HSE06 run on bixbyite In2O3, H–C complex (H_i–C_O), charge 0, spin 1/2, about C1 symmetry, nucleus: In with 5 O at 2.15 to 2.26 Å, 1 C at 2.16 Å and 1 H at 2.41 Å, 2.16 Å from the atom with the most spin (remark: this charge is never the stable one; the isotropic part lacks core polarization) finished: A_iso(¹¹⁵In) = -88.4 MHz, ¹¹⁵In dipolar hyperfine coupling T (A∥ = A_iso + 2T) = 12.4 MHz
PBEsol on HSE06 geometries run on zinc-blende InP in F-43m, N on P's site next to P on In's site, charge +1, spin 1/2, about C3v symmetry, nucleus: In with 4 P at 2.54 to 2.61 Å, 7.05 Å from the atom with the most spin, mean of 3 alike (remark: this charge is never the stable one; the isotropic part lacks core polarization) finished: A_iso(¹¹⁵In) = 17.2 MHz, ¹¹⁵In dipolar hyperfine coupling T (A∥ = A_iso + 2T) = 3.61 MHz